Calculations on AlScY$_{2}$O$_{6}$ [#148] with MACE-MPA-0 (machine-learned potential) yield a lowest optical phonon frequency at Γ (imaginary shown as negative) of 114.7 cm-1.